Calculated properties

BiGeF₅ [#4] by PBE -> calculated bandgap energy 3.96 eV